Task: estimate the DD-RSH-CAM result for an interstitial sodium atom in B1 PbS.
Answer: nearest-neighbour Na–S distance, charge state +1 2.70 angstrom

Q: What does PBE0-D3(BJ)//ωB97X-D3(BJ) give for the gas-phase protolysis TiCpCl3 + HBr → TiCpBrCl2 + HCl (remark: the same calculation in ωB97M-V missed its lab check on activation energies)?
A: The enthalpic barrier at 298 K from infinitely separated reactants along the singlet reaction path is 41.6 kJ mol⁻¹.

Task: estimate the optB88-vdW//rev-vdW-DF2 result for the reaction Ni(Me-amd)* + H* → Ni* + HMe-amd* on Al-terminated NiAl(100) (HMe-amd: N,N'-dimethylacetamidine, Me-amd: N,N'-dimethylacetamidinate) (remark: this method puts whole depositions too far uphill).
Answer: energy of reaction with all species adsorbed separately 0.11 eV

Task: estimate the optB88-vdW//rev-vdW-DF2 result for the dissociation of adsorbed SiH2Cl2 into adsorbed SiHCl2 and H on the Cl-covered, Si-terminated TaSi2(10-12) surface (9.2 Cl nm⁻²) (1.53 nm² cell) (remark: the same calculation in rev-vdW-DF2 missed its lab check on clean surfaces' barriers; the layer has a lower arrangement that the search missed; the barrier may be too high, as the path starts above the reactants' lowest state; the surface itself rearranges; counts from the reactant's rearranged layer; the top may be too high, as its layer is in a higher form than the reactant's; may include a further rebuilding of the surface; the layer is metastable; it binds differently on the clean surface).
Answer: change in apparent activation energy relative to the clean surface, both measured from the gas phase 2.77 eV